Simulation summary

Pb5Cl2Br8 (space group P4/n) by PBEsol (remark: doubtful) → electron band mass 0.53 mₑ
wurtzite gallium phosphide (space group P63mc), +2.4% axial strain along [11-20] at fixed cross-section by LDA → electron band mass 0.17 mₑ [observed: unstrained GaP (zincblende, F-43m): electron mass = 0.34 m_e]